| formula | space group | system | functional | remark | result |
|---|---|---|---|---|---|
| high-temperature hexagonal CsCuCl3 | P63/mmc | at 3 GPa | LDA | doubtful: the smearing may have much effect on the result | net magnetization 0.2 μB/atom |
| FeCuPdNi | Pmm2 | - | PBEsol | - | net magnetization 1.0 μB/atom |
| InGaN2 | P-4m2 | +2% uniaxial strain along [100], other dimensions held | PBE+D3(BJ) | - | strain-induced change in total energy 4.407 meV atom⁻¹; uniaxial stress (tension positive) 5.095 GPa |
| Ta3Mo2C5 | Immm, no. 71 | (100) in-plane biaxial strain of -1% | PBE | - | cell volume per atom 11 Å3/atom |